Computed values

Formula, Space group, System, Theory, Result
InPt₄Rh₄, "I4/mmm, No. 139", -, r2SCAN meta-GGA, reflectance (450 nm) 68 %; reflectance (550 nm) 72 %; reflectance (633 nm) 73 %; reflectance (650 nm) 73 %
ZnPdZrSc, "P4mm, No. 99", -, r2SCAN meta-GGA, volume 18.3 Å³/atom
Bi₄Y₅As, "I4/mmm, No. 139", -, r2SCAN+rVV10, mean Bader basin volume (Y) 17.1 Å³; mean Bader basin volume (Bi) 43.6 Å³; mean Bader basin volume (As) 38.3 Å³
CuAs₂Cl, "R3m, No. 160", -, r2SCAN+rVV10 shifted to the HSE06 gap, computed onset above band gap 0.73 eV; onset of direct absorption at 10 per μm 1.80 eV; direct absorption at 589 nm 16 per μm; efficiency of an ideal solar cell 0.5 μm thick by direct absorption 13.7 %
ZnRhW, "P4/nmm, No. 129", -, r2SCAN meta-GGA, "electrons per atom (filled shells, W 5d) 4.9; band centre from the Fermi level (filled shells, W 5d) -2.76 eV; electrons per atom (filled shells, Rh 4d) 8.4; band centre from the Fermi level (filled shells, Rh 4d) -2.87 eV; electrons per atom (filled shells, Zn 3d) 10; band centre from the Fermi level (filled shells, Zn 3d) -7.49 eV"
Cu₄Ni₂Sr, "I4/mmm, No. 139", -, r2SCAN meta-GGA, volume 14.0 Å³/atom
IrYB₄, "Pbam, No. 55", -, r2SCAN meta-GGA, formation energy -0.65 eV/atom
Zn₃Mg₇, "P6₃mc, No. 186", -, r2SCAN meta-GGA, computed band gap 0.00 eV
NpAg₂Tl₂S₄, "C2/m, No. 12", 237Np Mössbauer parameters, r2SCAN meta-GGA, isomer shift against NpAl2 (Np) 1 mm/s
C₁₂H₈BrCuN₂, "P1̄, No. 2", -, HSE06 hybrid DFT, computed band gap 2.20 eV
Ru₃Ta₂Ti, "P4/mmm, No. 123", -, r2SCAN meta-GGA, resistivity times mean free path along worst axis 10.2 ×10⁻¹⁶ Ω m²
Sr2IrPtAl4, Amm2, -, r2SCAN meta-GGA, bulk modulus 65 GPa
FeMn₄O₈, "C2/m, No. 12", -, r2SCAN+U shifted to the HSE06 gap, refractive index at long wavelengths 2.45; electronic permittivity 6.00; refractive index at 589 nm 3.18; birefringence at long wavelengths 0.432; birefringence at 589 nm 1.178; onset of direct absorption at 1 per μm 1.93 eV
SnMoTi₂, "P4/mmm, No. 123", -, r2SCAN meta-GGA, "electrons per atom (filled shells, Ti 3d) 2.9; band centre from the Fermi level (filled shells, Ti 3d) -1.81 eV; electrons per atom (filled shells, Mo 4d) 5.5; band centre from the Fermi level (filled shells, Mo 4d) -1.99 eV; electrons per atom (filled shells, Sn 5s) 1.3; band centre from the Fermi level (filled shells, Sn 5s) -8.42 eV"
Pt₂HoSi, "Pnma, No. 62", -, r2SCAN meta-GGA, absorption of a small sphere in water (400 to 700 nm) 14 μm²/μm³; absorption of a small sphere in water (700 to 1350 nm) 5.2 μm²/μm³
LaYBi2, R-3m, -, r2SCAN+rVV10, shear modulus 33.0 GPa; Young's modulus 82.9 GPa; Poisson ratio 0.26; density 7.96 g/cm³; hydrostatic bulk modulus 56.5 GPa; universal anisotropy index 1.4